Simulation summary

r2SCAN meta-GGA run on Mn1 N5 Y4 in #87 finished: E_f = -1.56 eV per atom
DFT (PBEsol) run on VNiGe in Pnma finished: E_f = -0.40 eV per atom
r2SCAN meta-GGA run on CaGa5Si3 in P21/m finished: E_f = -0.20 eV per atom
r2SCAN meta-GGA run on Fe2 Hf1 in #139 finished: E_f = -0.01 eV per atom